First-principles data

- CuSbTe₂ (copper antimony ditelluride) (Pnma, no. 62), temperature: 300: r²SCAN+rVV10 four-phonon (4ph) share of scattering among the phonons responsible for heat transport at 300 K from the Peierls–Boltzmann equation in r2SCAN 14.6 %, thermal-conductivity-weighted median phonon mean free path at 300 K from r2SCAN BTE calculations 31.2 nm
- SrGd2ThAs4 (P2/c), temperature: 300: r²SCAN+rVV10 four-phonon (4ph) share of scattering among the phonons responsible for heat transport at 300 K from the Peierls–Boltzmann equation in r2SCAN 6.6 %, thermal-conductivity-weighted median phonon mean free path at 300 K from r2SCAN BTE calculations 49.8 nm
- Ce₂Ta₃Nb₃Se₆S₆ (P-62m, no. 189), temperature: 300: r2SCAN four-phonon (4ph) share of scattering among the phonons responsible for heat transport at 300 K from the Peierls–Boltzmann equation in r2SCAN 3.7 %, thermal-conductivity-weighted median phonon mean free path at 300 K from r2SCAN BTE calculations 47.1 nm
- BaHo₂NiO₅ (Immm, no. 71), temperature: 300: r2SCAN four-phonon (4ph) share of scattering among the phonons responsible for heat transport at 300 K from the Peierls–Boltzmann equation in r2SCAN 10.0 %, thermal-conductivity-weighted median phonon mean free path at 300 K from r2SCAN BTE calculations 11.5 nm
- Mg₃VS₄ (I4/mmm, no. 139), temperature: 300: r²SCAN+rVV10 four-phonon (4ph) share of scattering among the phonons responsible for heat transport at 300 K from the Peierls–Boltzmann equation in r2SCAN 12.8 %, thermal-conductivity-weighted median phonon mean free path at 300 K from r2SCAN BTE calculations 82.0 nm
- CsKAl2O4 (Pbca), temperature: 300: r²SCAN+rVV10 four-phonon (4ph) share of scattering among the phonons responsible for heat transport at 300 K from the Peierls–Boltzmann equation in r2SCAN 15.9 %, thermal-conductivity-weighted median phonon mean free path at 300 K from r2SCAN BTE calculations 1.8 nm
- Cu₂MnS₂ (C2, no. 5), temperature: 300: r2SCAN four-phonon (4ph) share of scattering among the phonons responsible for heat transport at 300 K from the Peierls–Boltzmann equation in r2SCAN 20.4 %, thermal-conductivity-weighted median phonon mean free path at 300 K from r2SCAN BTE calculations 23.8 nm
- Zn₄B₆O₁₂Se (I-43m, no. 217): r2SCAN four-phonon (4ph) share of scattering among the phonons responsible for heat transport at 300 K from the Peierls–Boltzmann equation in r2SCAN 5.2 %
- Tl2Ag2Mo9Se11 (C2/c), temperature: 300: r2SCAN four-phonon (4ph) share of scattering among the phonons responsible for heat transport at 300 K from the Peierls–Boltzmann equation in r2SCAN 22.5 %, thermal-conductivity-weighted median phonon mean free path at 300 K from r2SCAN BTE calculations 1.6 nm
- Gd2Si2O7 (C2/m), temperature: 300: r2SCAN four-phonon (4ph) share of scattering among the phonons responsible for heat transport at 300 K from the Peierls–Boltzmann equation in r2SCAN 15.4 %, thermal-conductivity-weighted median phonon mean free path at 300 K from r2SCAN BTE calculations 34.5 nm
- NaTlAl2(CN2)4 (P21212), temperature: 300: r2SCAN four-phonon (4ph) share of scattering among the phonons responsible for heat transport at 300 K from the Peierls–Boltzmann equation in r2SCAN 17.6 %, thermal-conductivity-weighted median phonon mean free path at 300 K from r2SCAN BTE calculations 4.8 nm
- Pb₂GeO₆ (P4₂/mnm, no. 136), temperature: 300, grain: 50: r2SCAN four-phonon (4ph) share of scattering among the phonons responsible for heat transport at 300 K from the Peierls–Boltzmann equation in r2SCAN 7.4 %, thermal-conductivity-weighted median phonon mean free path at 300 K from r2SCAN BTE calculations 29.6 nm, κL/κL,bulk for a grain size of 50 nm (r2SCAN, 300 K) 60 %
- AlCr(BO₃)₂ (R-3, no. 148), temperature: 300, grain: 20: r2SCAN four-phonon (4ph) share of scattering among the phonons responsible for heat transport at 300 K from the Peierls–Boltzmann equation in r2SCAN 2.3 %, thermal-conductivity-weighted median phonon mean free path at 300 K from r2SCAN BTE calculations 57.9 nm
- MnAlAsSe (Pmm2, no. 25), temperature: 300: r2SCAN four-phonon (4ph) share of scattering among the phonons responsible for heat transport at 300 K from the Peierls–Boltzmann equation in r2SCAN 20.5 %, thermal-conductivity-weighted median phonon mean free path at 300 K from r2SCAN BTE calculations 75.7 nm
- LiLu₂AgMg₈S₁₂ (C2, no. 5), temperature: 300: r2SCAN four-phonon (4ph) share of scattering among the phonons responsible for heat transport at 300 K from the Peierls–Boltzmann equation in r2SCAN 16.0 %, thermal-conductivity-weighted median phonon mean free path at 300 K from r2SCAN BTE calculations 15.6 nm
- K₃NaMg₂Si₂O₈ (Pca2₁, no. 29), temperature: 300: r²SCAN+rVV10 four-phonon (4ph) share of scattering among the phonons responsible for heat transport at 300 K from the Peierls–Boltzmann equation in r2SCAN 32.0 %, thermal-conductivity-weighted median phonon mean free path at 300 K from r2SCAN BTE calculations 0.8 nm